PBEsol predicts that orthorhombic HfZr2NbN4 (Cmmm) (biaxially strained by +2.25% in the (001) plane) has a lattice constant a of 6.509 angstrom, a b-axis length of 9.195 angstrom, a c-axis length of 3.126 angstrom, a density of 9.050 g/cm^3, a mean nearest-neighbour distance of 2.249 angstrom and a minimum first-shell distance around Nb of 2.287 angstrom.
rVV10 gives monoclinic W2Mo2Te5SSe2 (Cm) (biaxially strained by -2.4% in the (100) plane) (remark: doubtful) a harmonic average of the effective mass of holes over crystal directions of 2.211 m0.